1. Pb₃Sn₂S₂Se₃ (R3m, #160), -1.5% biaxial strain in the (11-20) plane, other dimensions held: r²SCAN+rVV10 energy relative to the unstrained cell 5.105 meV/atom, mean in-plane stress, positive in tension -2.112 GPa
2. Cu (Fm-3m), +3.6% shear strain between [001] and [110]: SevenNet-0 (machine-learned potential) energy relative to the unstrained cell 2.423 meV/atom, shear stress 1.853 GPa
3. SnSi₇ (tin silicide) (P4̄m2, #115), -0.5% biaxial strain in the (001) plane: r2SCAN energy relative to the unstrained cell 0.559 meV/atom, mean in-plane stress, positive in tension -0.830 GPa
4. Mg₄ZnO₅ (magnesium zinc oxide) (Immm, #71), -3% biaxial strain in the (010) plane, other dimensions held: rigid-ion Morse (force field) energy relative to the unstrained cell 24.78 meV/atom, mean in-plane stress, positive in tension -15.45 GPa
5. La₄S₂TeSeH₄ (C2/m, #12), +1.6% biaxial strain in the (001) plane: r2SCAN energy relative to the unstrained cell 4.953 meV/atom, mean in-plane stress, positive in tension 2.433 GPa
6. ZrNbSe₄ (zirconium niobium selenide) (I4̄m2, #119), -1.5% uniaxial strain along [001]: r2SCAN energy relative to the unstrained cell 1.013 meV/atom, uniaxial stress, positive in tension -1.009 GPa
7. SnSi3 (P-4m2), -1.5% uniaxial strain along [100]: PBEsol energy relative to the unstrained cell 2.150 meV/atom, uniaxial stress, positive in tension -1.924 GPa
8. layered LiCoO₂, +2.4% uniaxial strain along [1-100]: r²SCAN+rVV10 energy relative to the unstrained cell 5.038 meV/atom, uniaxial stress, positive in tension 8.504 GPa
9. Mg5ZnO6 (P-6m2), -1% biaxial strain in the (11-20) plane: PET-OMAD-S (machine-learned potential) energy relative to the unstrained cell 1.162 meV/atom, mean in-plane stress, positive in tension -1.669 GPa
10. Rb2H2Te (C2/c), +1.6% biaxial strain in the (100) plane, other dimensions held: mBEEF energy relative to the unstrained cell 1.235 meV/atom, mean in-plane stress, positive in tension 0.417 GPa
11. Ruddlesden-Popper Ba₂ZrO₄, -4.5% biaxial strain in the (001) plane: r2SCAN energy relative to the unstrained cell 60.31 meV/atom, mean in-plane stress, positive in tension -13.98 GPa
12. GaAl₂P₃ (gallium aluminum phosphide) (I4̄m2, #119), +2% biaxial strain in the (001) plane, other dimensions held: PBEsol energy relative to the unstrained cell 9.229 meV/atom, mean in-plane stress, positive in tension 3.572 GPa
13. As₂Se₃ (C2/m, #12), +3% uniaxial strain along [100], other dimensions held: rVV10 energy relative to the unstrained cell 2.649 meV/atom, uniaxial stress, positive in tension 1.014 GPa
14. Ca3MgCu2 (P4/mmm), +1% biaxial strain in the (100) plane: PET-OMat-S (machine-learned potential) energy relative to the unstrained cell 0.770 meV/atom, mean in-plane stress, positive in tension 0.486 GPa
15. CdTe (cadmium telluride), +1.5% shear strain between [110] and [001]: bond-order (force field) energy relative to the unstrained cell 0.473 meV/atom, shear stress 0.296 GPa
16. MnFeAl2 (P4/mmm), +1% biaxial strain in the (100) plane: MACE-MPA-0 (machine-learned potential) energy relative to the unstrained cell 1.169 meV/atom, mean in-plane stress, positive in tension 1.517 GPa
17. wurtzite SiC, +2.4% biaxial strain in the (11-20) plane, other dimensions held: r2SCAN energy relative to the unstrained cell 21.39 meV/atom, mean in-plane stress, positive in tension 13.18 GPa
18. Pb3SnSeTe3 (P4/mmm), +3% biaxial strain in the (001) plane: GAM energy relative to the unstrained cell 15.15 meV/atom, mean in-plane stress, positive in tension 2.124 GPa
19. CdHgSTe (R3m, #160), -3.6% biaxial strain in the (10-10) plane: rev-vdW-DF2 energy relative to the unstrained cell 14.01 meV/atom, mean in-plane stress, positive in tension -2.051 GPa
20. MgZnPbSnS4 (P2/m), +2.4% uniaxial strain along [010]: r²SCAN+rVV10 energy relative to the unstrained cell 2.462 meV/atom, uniaxial stress, positive in tension 1.547 GPa
21. CdZnIn₄O₈ (cadmium zinc indium oxide) (R3m, #160), -0.8% biaxial strain in the (0001) plane: r²SCAN+rVV10 energy relative to the unstrained cell 1.384 meV/atom, mean in-plane stress, positive in tension -2.118 GPa
22. Mg₃TaN₃ (magnesium tantalum nitride) (Cmcm, #63), +2% biaxial strain in the (100) plane: r2SCAN energy relative to the unstrained cell 3.476 meV/atom, mean in-plane stress, positive in tension 1.855 GPa
23. Cu-Sn compound Cu₃Sn (P6₃/mmc, #194), +2% biaxial strain in the (0001) plane: OFR2 (remark: doubtful) energy relative to the unstrained cell 5.591 meV/atom
24. RbMgH2F (P4/mmm), +1.5% uniaxial strain along [110]: LDA energy relative to the unstrained cell 0.920 meV/atom, uniaxial stress, positive in tension 1.521 GPa
25. RuAl2 (Fddd), -0.75% uniaxial strain along [010]: MACE-MPA-0 (machine-learned potential) energy relative to the unstrained cell 0.712 meV/atom, uniaxial stress, positive in tension -2.209 GPa
26. CuF3 (P6322), -1% biaxial strain in the (10-10) plane: PET-MAD-S 1.6 (machine-learned potential) energy relative to the unstrained cell 0.950 meV/atom, mean in-plane stress, positive in tension -1.469 GPa
27. Bi₂STeCl₂ (P3m1, #156), +2% uniaxial strain along [0001]: r²SCAN+D3(BJ) energy relative to the unstrained cell 0.666 meV/atom, uniaxial stress, positive in tension 0.341 GPa
28. BaGeAs2O8 (C2/m), -1% biaxial strain in the (001) plane: PET-MAD-S 1.6 (machine-learned potential) energy relative to the unstrained cell 1.731 meV/atom, mean in-plane stress, positive in tension -1.990 GPa
29. Au-Ag compound Au₃Ag₄ (Immm, #71), +3.6% uniaxial strain along [010]: EAM (force field) energy relative to the unstrained cell 3.482 meV/atom, uniaxial stress, positive in tension 1.881 GPa
30. Li₆YLuAs₄ (lithium yttrium lutetium arsenide) (C2/m, #12), +1% biaxial strain in the (100) plane: PET-OMat-S (machine-learned potential) energy relative to the unstrained cell 1.508 meV/atom, mean in-plane stress, positive in tension 1.369 GPa
31. KCd₂InSe₄ (potassium cadmium indium selenide) (I4̄2m, #121), +2% biaxial strain in the (001) plane: MS0 (remark: doubtful: it relaxed to a cell whose proportions differ from the given one's by over 8%) energy relative to the unstrained cell 1.545 meV/atom, mean in-plane stress, positive in tension 0.322 GPa
32. RbKPdBr4 (Pmmm), +2.25% shear strain between [001] and [100]: PET-OMAD-S+D3(BJ) (machine-learned potential) energy relative to the unstrained cell 0.540 meV/atom, shear stress 0.238 GPa